Calculated properties

We ran HSE06 on Nb3VAu4 (space group I4/mmm) (remark: doubtful: the cells may be in different spin or electronic states, so their differences needn't come from the stated change) and found that its energy of mixing from NbAu and VAu in the P4/mmm structure is -71.74 meV/atom.